1. TiAl (P-6m2): EAM (force field) lowest optical phonon at the zone centre (negative if imaginary) 87.19 cm⁻¹
2. tetragonal SiS₂ (I4̄2d), -1.5% biaxial strain in the (001) plane: DFT (LDA) lowest optical phonon at the zone centre (negative if imaginary) 121.2 cm⁻¹, mean electronic relative permittivity 5.853, long-wavelength refractive index (mean over directions) 2.419, birefringence (extraordinary less ordinary index) 0.051
3. α-NaAlH₄: PBEsol+D3(BJ) lowest optical phonon at the zone centre (negative if imaginary) 129.8 cm⁻¹
4. CdF2, sheet: DFT-PBE lowest optical phonon at the zone centre (negative if imaginary) 227.0 cm⁻¹
5. NbMo2 (P-3m1), +1.5% shear strain between [1-100] and [0001]: PET-OMat-S (machine-learned potential) lowest optical phonon at the zone centre (negative if imaginary) 196.6 cm⁻¹
6. NaBiO₃ (R3c), on the lattice of NaNbO3: DFT-PBEsol lowest optical phonon at the zone centre (negative if imaginary) 163.0 cm⁻¹
7. Al₅InSb₆ (P31m), -1% biaxial strain in the (0001) plane: DFT (LDA) lowest optical phonon at the zone centre (negative if imaginary) 40.39 cm⁻¹
8. WC-type NbN, +2.4% shear strain between [1-100] and [11-20]: PET-OMat-S (machine-learned potential) lowest optical phonon at the zone centre (negative if imaginary) 514.1 cm⁻¹
9. L12 TiZn3 (Pm-3m): DFT-PBEsol lowest optical phonon at the zone centre (negative if imaginary) 141.8 cm⁻¹
10. antiferrodistortive SrTiO₃, +2% uniaxial strain along [001]: PET-OMat-S (machine-learned potential) lowest optical phonon at the zone centre (negative if imaginary) -218.4 cm⁻¹
11. Mg3Sb2 (P-3m1), -2% biaxial strain in the (10-10) plane: PW91 lowest optical phonon at the zone centre (negative if imaginary) 76.32 cm⁻¹
12. TiMo (Cmmm), +1% uniaxial strain along [001]: EAM (force field) (remark: doubtful: it relaxed to a cell whose proportions differ from the given one's by over 8%) lowest optical phonon at the zone centre (negative if imaginary) 110.1 cm⁻¹